Calculations on O7 Sc2 Si1 Ti1 [Cm] with SevenNet-0+D3(BJ) (machine-learned potential) yield a bulk modulus K of 131 GPa.
With GGA-PBE, we obtain for Ag1 Cr2 K1 O8 Rb2 [P-3m1] (remark: doubtful) an average electron effective mass of 6.67 m_0.
With PBEsol+D3(BJ), we obtain for a neutral Zn vacancy in CdZnTe2 [R3m] (28-atom cell) (remark: doubtful) a total magnetic moment per cell of 0.265 Bohr magnetons and a max. atomic spin moment ms of 0.057 Bohr magnetons.
With vdW-DF-C09, we obtain for the (100) face of Ge3 Sn2 [C2/m] (6.2 Å thick hydrogen-passivated film) a CBM depth below vacuum of 3.64 eV.